DFT results

compound, space group, case, method, remark, E_f [eV]
ordered In₀.₇₅Al₀.₂₅As, "Pm, monoclinic", "neutral vacant aluminum site (VAl) (site 1 of 2), 32-atom cell, μ_i = μ_i(pure element)", HSE06, doubtful: it includes the strain energy of another functional's geometry, 4.72
GaCr₃C₂, "P6₃/mmc, hexagonal", "neutral vacant carbon site (VC), 48-atom cell, μ_i = μ_i(pure element)", r²SCAN+rVV10, -, 1.39
H₂HgNCl, "Pmma, orthorhombic", "neutral interstitial hydrogen (Hᵢ), 40-atom cell, μ_i = μ_i(pure element)", HSE06+D3(BJ), doubtful: it includes the strain energy of another functional's geometry, 0.62
La2Pd5Si2, P4/mmm, "neutral La vacancy (12-fold site), 36-atom cell, from the pure elements", BEEF-vdW, doubtful: it includes the strain energy of another functional's geometry, 3.52
Rb2MgZnF6, P4/mmm, "neutral Rb vacancy, 30-atom cell, from the pure elements", LDA, doubtful: it includes the strain energy of another functional's geometry, 6.86
CdI2, -, "neutral I vacancy in a sheet, 36-atom cell, I-rich", r²SCAN+D4, doubtful: it includes the strain energy of another functional's geometry, 3.15
RuYb₂H₆, "Fm3̄m, cubic", "neutral interstitial helium atom (Heᵢ), 36-atom cell, μ_i = μ_i(pure element)", PBEsol, -, 1.05
PbSe₃, "Pnma, orthorhombic", "neutral vacant selenium site (VSe) (2-fold site), Pb-rich case, periodic cell with 32 atoms", SCAN+rVV10, doubtful: it includes the strain energy of another functional's geometry, 0.53